- amorphous ternary oxide containing indium and gallium in a mole ratio of 1 to 5, O atom (bonded to 4 Ga; 2.80 Å from the defect) at interstitial H (charge -1; as a hydroxyl; nearest metals Ga at 2.3 Å, Ga at 2.7 Å, Ga at 2.7 Å, Ga at 2.7 Å and In at 2.8 Å): LAK on r2SCAN geometries (remark: such values missed their lab check; a learned potential made the glass; metals trap two of the electrons, and in HSE06 such forms are almost never as stable as charge +1; includes a lasting rearrangement of the glass) NQCC C_Q for ¹⁷O -2.24 MHz
- bilayer of GaSe-type GaInSe2 (Se-Ga-In-Se from the bottom) in AbbA CaaC stacking, stacking sequence read from the bottom up, capital letters denote anions: optB86b-vdW (remark: not checked against measurements) potential step (top vacuum minus bottom vacuum) -386.6 mV, frequency of the shearing vibration between rigid layers 12.6 cm-1, rigid-layer compressional mode frequency 23.8 cm-1
- amorphous In-Ga-Zn-O (In:Ga:Zn = 1:3:6), O atom (bonded to 1 Ga and 3 Zn; 3.08 Å from the defect) at interstitial H (charge -1; as a hydroxyl; nearest metals Ga at 2.3 Å, Zn at 2.3 Å, Zn at 2.6 Å, Zn at 2.7 Å and Zn at 2.8 Å): HSE06 on r2SCAN geometries (remark: such values missed their lab check; a learned potential made the glass; metals trap two of the electrons, and in HSE06 such forms are almost never as stable as charge +1) NQCC C_Q for ¹⁷O -4.29 MHz
- the gas-phase dissociation Co(acac)(C4H6)⁻ → Co(C4H6)⁻ + acac, acac: acetylacetonato, ligand: butadiene: ωB97M-V//ωB97X-D3(BJ) (remark: not checked against measurements; a ground state's spin is unsure; spin-contaminated) energy change on dissociation at 0 K 4.36 eV
- β-Ga2O3, Bi dopant on a Ga site (BiGa), on Ga bonded to 6 O at 2.00 Å on average, magnetization 0 μB per cell at charge +2 and 1 μB per cell at charge +1: DD-r2SCAN (+/2+) CTL above the VBM 2.72 eV, (+/2+) CTL below the CBM 2.82 eV
- trigonal Pt2Al3 in P-3m1, freestanding 0.52 nm (0001) film, 5-atomic-layer slab, both surfaces Al-terminated, unrelaxed spacing of 0.97 Å to the subsurface Pt layer, T = 300 K, transport along [11-20]: PBEsol + non-self-consistent spin-orbit coupling on rescaled r2SCAN geometries (remark: not checked against measurements) ballistic Landauer conductance per width 4.26 G₀/nm, ballistic conductance per unit cross-sectional area 0.637 ×10¹⁵ S/m², conductance per unit cross section relative to bulk in the ballistic limit 1.33, σ/σ_bulk (same constant τ) 1.11
- the reaction Ni(acac)2* → Ni(CH3C(O)CC(CH3)O)(acac)* + H* on Al/Ni-terminated NiAl(110) precovered with 11.0 H per nm², 1.64 nm² cell, acac: acetylacetonate: RPBE//rev-vdW-DF2 (remark: the reactant is unbound in this method, so this means little) activation energy (Ea) relative to the adsorbed reactant state 2.92 eV
- clean AlN(10-10), surface Al atom (bonded to 3 N, and to N of the adsorbate; 0.1 Å above the adsorbate-free surface's top heavy atom; one of 3 alike) beside reacted ZrCp(NMe2)3 (split into C9H17N2Zr (on Al and N) and C2H6N (on Al)), θ = 0.59 nm⁻²: r2SCAN on r2SCAN+rVV10 geometries (remark: other products may be lower) Bader charge on Al in the ground state 2.39 e, q_Bader(Al) with the core hole (hole charge included) 2.66 e, spread of the Al 2p3/2 initial-state shifts across like atoms (highest minus lowest) 0.39 eV
- cubic Mo in Im-3m, F randomly substituted for Mo, N_defects/N_sites = 6.0/100: r2SCAN on PBEsol geometries (remark: many defects may have changed form on relaxing) approximate relative contribution of molybdenum to the PDOS at EF 99 %, approximate relative contribution of fluorine to the PDOS at EF 1 %
- monoclinic ZrO2, Tc dopant on a Zr site (TcZr), total magnetization (μB): 2 for q = -3, 1 for q = -4, metastable minimum for q = -4: DFT-r2SCAN (remark: one charge is never the lowest (negative U); the spin is unsure; one charge would lose its carrier to a band) total mass-weighted distortion ΔQ (-3/-4) 3.94 amu^½ Å, peak atomic displacement for the -3/-4 charge-state pair 0.29 Å
- reaction Zr(MeCp)(CH3)* → Zr(CH3)* + (MeCp)* on Al-terminated D023-ZrAl3(110): harmonic transition-state theory on rev-vdW-DF2 (remark: this method missed its lab check on barriers) log10(kf/s⁻¹) at 200 °C -10.2, log10(kf/s⁻¹) at 300 °C -5.8, log10(kf/s⁻¹) at 400 °C -2.7, log10 of the reverse rate constant in s⁻¹ at 300 °C, per site at unit coverages 4.0
- Ge in Fd-3m, ordered alloy formed by replacing 1 out of every 16 Ge atoms with Pb, neutral Ge15Pb supercell, space group F-43m, (111)[11-2] shear, all other stress components relaxed: DFT-r2SCAN strain along the plane normal under 21% shear 0.4 %, strain along the plane normal under 24.5% shear 0.5 %, strain along the plane normal under 28% shear 0.4 %, strain along the plane normal under 31.5% shear 0.3 %, strain along the plane normal under 35% shear 0.0 %, strain along the plane normal under 38.5% shear -0.3 %
- bare Al(111), surface Al atom (bonded to 8 Al, and to C of the adsorbate; 0.2 Å above the adsorbate-free surface's top heavy atom; one of 2 alike) beside the adsorbed product of the step Me* → CH2* + H* (earlier: Me is adsorbed alone), coverage 0.91 per nm²: PBEsol ΔSCF on r2SCAN+rVV10 geometries (remark: its lab check passed, but had no case like this; the product may have lower forms) Al 2p3/2 core-level binding energy relative to EF (calibrated against one experimental peak) 72.70 eV, Al 2p3/2 binding energy shift relative to the substrate peak 0.05 eV
- rutile GeO2 in P42/mnm, Ga on Ge's site next to Si on Ge's site, charge +1, spin 1, about Cs symmetry: PBEsol on HSE06 geometries (remark: not a gapped ground state in this method) N↑ − N↓ summed over all Ga atoms -0.01 electrons, N↑ − N↓ summed over all Ge atoms -0.05 electrons, N↑ − N↓ summed over all O atoms 2.06 electrons, N↑ − N↓ summed over all Si atoms -0.01 electrons
- amorphous InGaZnO4 with a low mass density of 4.75 g cm⁻³, O atom (neighbours In at 2.09 Å (which has 5 O), In at 2.12 Å (5 O), In at 2.15 Å (4 O); 2.46 Å from the defect) at an O vacancy (charge 0; the missing O was bonded to 3 In; nearest metals In at 1.7 Å, In at 1.9 Å, In at 2.0 Å, Zn at 3.1 Å and Zn at 3.4 Å): r2SCAN with a full core hole (remark: such values missed their lab check; a learned potential made the glass) O K-edge onset energy relative to that of the same atom in the defect-free cell -0.20 eV, defect-induced shift of the same atom's O K-edge absorption centroid -0.03 eV
- trigonal Ta2N in P-3m1, freestanding NW (wire axis ∥ [10-10], D = 0.44 nm), modeled as a periodic Ta4N2 cell of 6 atoms: DFT-r2SCAN (remark: magnetic here, unlike the bulk, perhaps spuriously; functionals differ widely on its moments) largest local magnetic moment on any atom 0.17 Bohr magnetons, lowest signed atom-resolved magnetic moment (positive along the largest moment) 0.04 Bohr magnetons, net magnetic moment per 6-atom cell (sum of atomic moments) 0.76 Bohr magnetons
- O2_i molecule in a-In-Ga-Zn-O at an In:Ga:Zn atomic ratio of 1:4:1, mean across sites adjacent to voids: DFT-r2SCAN (remark: a learned potential made the glass; not checked against measurements; it may sooner change its charge at most sites; a lower hop is often missed; one hop doesn't show how mobile it is) minimum Ea for one intersite jump of O2 (q = 0) 2.14 eV
- crystalline SiO2 in the α-cristobalite form, (101) face, with 4.9 F atoms/nm², ligand transfer F* + CH3COOH → CH3COO* + HF, which hands CH3COO to a top Si atom (originally bonded to 3 O and 1 F), surface unit cell of 1.63 nm²: ωB97M-V//r2SCAN+rVV10 (remark: r2SCAN+rVV10 missed its lab check on barriers) intrinsic barrier from the adsorbed state 1.04 eV, transition state energy with respect to the separated reactants 0.50 eV, reverse reaction barrier with the products still adsorbed 0.57 eV, overall activation energy with desorption included, taken as the largest climb from any state to a later one 1.04 eV
- amorphous ternary oxide containing indium and zinc in a mole ratio of 2 to 1, O atom (bonded to 4 In at 2.08 to 2.40 Å), defect-free quenched configuration #3: HSE06 on r2SCAN geometries (remark: such values missed their lab check; a learned potential made the glass) NQCC C_Q for ¹⁷O 2.24 MHz
- amorphous In-Ga oxide (In:Ga = 1:2), Ga atom (bonded to 4 O; 2.21 Å from the defect) at interstitial H (charge +1; as a hydroxyl; nearest metals Ga at 2.2 Å, Ga at 2.4 Å, Ga at 2.7 Å, Ga at 2.7 Å and Ga at 2.8 Å): HSE06 on r2SCAN geometries (remark: such values missed their lab check; a learned potential made the glass; includes a lasting rearrangement of the glass) ⁷¹Ga quadrupole coupling C_Q (eQV_zz/h) -16.3 MHz
- the aqueous cleavage of the Si-O bond of Si(OH)3-OH by H3PO4 with H3O⁺, 3 further explicit waters, etchant at 1 mol/L, its parts already together, an alternative to the lowest path found, associative path: r2SCAN-D4/SMD//B3LYP-D4 (remark: this method missed its lab check) ΔG‡ at 25 °C (maximum rise in G from the reactants or any prior minimum) 61.6 kJ mol⁻¹
- beta-Si3N4 in P63/m, Bi on Si's site, charge -2, spin 1/2, about Cs symmetry, nucleus: Si with 4 N at 1.71 to 1.74 Å, 5.66 Å from the atom with the most spin, mean of 2 alike: PBEsol on HSE06 geometries site spin magnetisation (Voronoi-cell integration) 0.001 electrons
- clean (111) face of Y2O3 in the bixbyite structure, etch step *YCl + HCl(g) → *YCl-Cl + H (on 1 O) (HCl splitting its H-Cl bond; once the site has reacted with 1 HCl), 1.94 nm² supercell: r2SCAN+rVV10 (remark: not checked against measurements) E_ads of the reactant (negative if bound) -0.38 eV, E(product) − E(separated reactants) -1.65 eV
- adsorbed CH3CH2OH → adsorbed CH3CHOH + adsorbed H on Ir(111) bearing 2.5 Me-amd ligands per nm², 1.61 nm² cell, Me-amd: N,N'-dimethylacetamidinate: r2SCAN+rVV10//rev-vdW-DF2 (remark: the same calculation in rev-vdW-DF2 missed its lab check on clean surfaces' barriers) activation energy (Ea) relative to the adsorbed reactant state 0.75 eV, Ea,rev (from separately adsorbed products) 0.91 eV